[MS2] BaPbSn2O6 (I4mm) (remark: doubtful: it includes the strain energy of another functional's geometry): heat of formation = -1.99 eV/atom
[DFT (PBE)] cubic Mn3Ga (Fm-3m), -1% biaxial strain in the (001) plane (remark: not the ground state; doubtful): density of electronic states g(E) within roughly 0.2 eV on either side of the Fermi level = 1.076 states/eV per atom, spin polarization near the Fermi level = -23.69 %
[AM05] ordered Sn0.5Ge0.5O2 (Cmmm), +1.5% uniaxial strain along [100] (remark: without LO-TO splitting): top zone-centre optical mode = 747 1/cm
[DFT (PBEsol)] FeNiBP (Pm), at 2 GPa: longest center-to-vertex distance in the P coordination polyhedron = 2.342 Å, volumetric strain = -0.817 %
[PET-OMat-S (machine-learned potential)] Ce2Ru3Pt3B4 (P6/mmm), +1.5% uniaxial strain along [0001]: cell volume per atom = 13.9 A^3/atom
[PET-OMAD-S (machine-learned potential)] InAlO3 (R3c), +1.5% uniaxial strain along [1-100]: cell volume per atom = 10.3 A^3/atom
[LAK] PbAl2HfO6 (P4/mmm) (remark: doubtful: it includes the strain energy of another functional's geometry): heat of formation = -2.78 eV/atom
[rigid-ion Morse (force field)] ordered Zr0.8Ti0.2O2 (R-3m): cell volume per atom = 10.8 A^3/atom
[DFT (PBE)] bcc indium metal, +1% uniaxial strain along [111]: calculated energy gap = 0.00 eV [experiment: unstrained In (I4/mmm): band gap = 0 eV (a metal, no gap)]
[DFT (PBE)] rock-salt silver monochloride, +1.6% uniaxial strain along [001]: calculated energy gap = 0.86 eV [experiment: unstrained AgCl (rock-salt, Fm-3m): band gap = 3.2 eV (300 K, indirect)]
[SCAN] ordered Sn0.375Si0.625 (Cmm2), on the lattice of Ge3Si5: density of electronic states g(E) within roughly 0.2 eV on either side of the Fermi level = 0.027 states/eV per atom
[DFT (PBEsol)] LuVHg (Fmm2), -3% biaxial strain in the (010) plane, other dimensions held: net magnetic moment μ = 0.00 μB per atom